Calculated properties

## KBa2TaO5 (Immm)
MACE-MPA-0 (machine-learned potential) results
VRH shear modulus G: 27.42 GPa
polycrystalline Young's modulus (Hill): 73.25 GPa
Hill-averaged Poisson ratio: 0.336
polycrystalline P-wave velocity: 4.390 km s⁻¹
isotropic aggregate V_S: 2.183 km s⁻¹
Debye temperature Θ_D from the average sound velocity: 276.1 K

## VNi5 (P-62m)
MACE-MPA-0 (machine-learned potential) results
VRH shear modulus G: 84.85 GPa
polycrystalline Young's modulus (Hill): 225.3 GPa
C11: 351.4 GPa
C12: 175.2 GPa
C13: 129.2 GPa
C33: 387.9 GPa